Calculated properties

crystal  space group  functional  average distance from the S site to its 3 nearest neighbors [Å]
ZrMoS4  P2/m, no. 10  rev-vdW-DF2  2.495
indium monosulfide  C2/m, no. 12  PBE+D3(BJ)  2.585